[r2SCAN+rVV10 and r2SCAN] monoclinic C4CsF9O3S [P2_1, monoclinic]: elastic modulus c11 = 22.5 GPa, elastic modulus c12 = 11.2 GPa, elastic modulus c13 = 7.0 GPa, elastic modulus c22 = 22.7 GPa, elastic modulus c23 = 9.8 GPa, elastic modulus c33 = 31.2 GPa
[r2SCAN+rVV10 and r2SCAN] monoclinic KLaS4Si [P2_1, monoclinic]: elastic modulus c46 = -1.2 GPa
[r²SCAN] tetragonal FLiN8Si4Sr4 [P4nc, tetragonal]: elastic modulus c11 = 244 GPa, elastic modulus c12 = 67.2 GPa, elastic modulus c13 = 60.5 GPa, elastic modulus c33 = 334 GPa, elastic modulus c44 = 76.0 GPa, elastic modulus c66 = 87.9 GPa
[r2SCAN+rVV10 and r2SCAN] orthorhombic CdC2H3PO3·H2O [Pmn2_1, orthorhombic]: elastic modulus c11 = 62.2 GPa, elastic modulus c12 = 3.0 GPa, elastic modulus c13 = 14.4 GPa, elastic modulus c22 = 24.4 GPa, elastic modulus c23 = 6.5 GPa, elastic modulus c33 = 73.6 GPa
[r2SCAN+U and HSE06] rhombohedral Bi2NiGaO6 (bismuth nickel gallium oxide) [R3, rhombohedral]: elastic modulus c11 = 247 GPa, elastic modulus c12 = 131 GPa, elastic modulus c13 = 70.3 GPa, elastic modulus c33 = 161 GPa, elastic modulus c44 = 58.1 GPa, elastic modulus c14 = 6.9 GPa
[r²SCAN] orthorhombic Ag3AsS4 [Pmn2_1, orthorhombic]: elastic modulus c44 = 11.0 GPa, elastic modulus c55 = 12.0 GPa, elastic modulus c66 = 11.4 GPa
[r2SCAN+U and HSE06] orthorhombic FeGaO3 [Pna2_1, orthorhombic]: elastic modulus c44 = 78.0 GPa, elastic modulus c55 = 62.7 GPa, elastic modulus c66 = 93.0 GPa
[r²SCAN] beta-AsLiSe2: elastic modulus c11 = 46.7 GPa, elastic modulus c12 = 7.9 GPa, elastic modulus c13 = 13.5 GPa, elastic modulus c22 = 48.8 GPa, elastic modulus c23 = 7.8 GPa, elastic modulus c33 = 46.2 GPa
[r²SCAN] monoclinic LaTaN3 (lanthanum tantalum nitride) [Cm, monoclinic]: elastic modulus c44 = 114 GPa, elastic modulus c55 = 48.3 GPa, elastic modulus c66 = 126 GPa, elastic modulus c15 = 34.9 GPa, elastic modulus c25 = -4.3 GPa, elastic modulus c35 = -0.5 GPa
[r2SCAN+rVV10 and r2SCAN] monoclinic LaAlTe2 (lanthanum aluminum telluride) [Pm, monoclinic]: elastic modulus c44 = 36.2 GPa, elastic modulus c55 = 35.6 GPa, elastic modulus c66 = 50.3 GPa, elastic modulus c15 = -3.4 GPa, elastic modulus c25 = -2.0 GPa, elastic modulus c35 = -5.7 GPa
[r²SCAN] orthorhombic La3GaO6 (lanthanum gallium oxide) [Cmc2_1, orthorhombic]: elastic modulus c11 = 193 GPa, elastic modulus c12 = 75.3 GPa, elastic modulus c13 = 90.2 GPa, elastic modulus c22 = 191 GPa, elastic modulus c23 = 91.5 GPa, elastic modulus c33 = 230 GPa
[r2SCAN+U+rVV10 and HSE06] monoclinic H7N2O5PV [P2_1, monoclinic]: elastic modulus c46 = 10.5 GPa